DFT results

compound; symmetry; case; theory; remark; result
zinc-blende GaP; F-43m; Cd on Ga's site next to a vacancy of P, charge 0, atom: Ga with 3 P at 2.36 to 2.37 Å and 1 Cd at 3.12 Å, 2.3 Å from the defect; r2SCAN ΔSCF; "such values missed their lab check, which had only other elements; one k-point can split like atoms by about 0.3 eV"; initial-state Ga 2p binding-energy shift with respect to the pristine crystal 0.27 eV
InP; -; Ga_P center, charge +4, atom: Ga with 3 P at 2.70 Å and 6 In at 3.07 to 3.41 Å, part of the defect; r2SCAN ΔSCF; "such values missed their lab check, which had only other elements; one k-point can split like atoms by about 0.3 eV"; Ga 2p BE shift due to initial-state effects, relative to the Ga-on-P defect at q = -2 3.34 eV